First-principles data

When the band of the Si-O stretch of OH bonded to Si (mixed with the bend of OH bonded to Si; motion of the slab's own bonds; the higher in wavenumber of 2 such; one mode per cell) at the reacting site after the step O-HfCl2(OH)* + H2O → O-HfCl(OH)2* + HCl (earlier: HfCl4 binds at O-H and loses Cl as HCl, then H2O replaces the grafted group's Cl with OH, releasing HCl) on α-cristobalite SiO2(101) with 4.9 single silanols per nm² (1.6 nm² cell) is calculated with r2SCAN+rVV10 (remark: the product may have lower forms), the bond length averaged over the stretching bonds is 1.614 angstrom, the k∥ (Cartesian, interatomic, along the bond) is 28.0 eV/Å² and the proportion of the band due to the named motion is 40 %.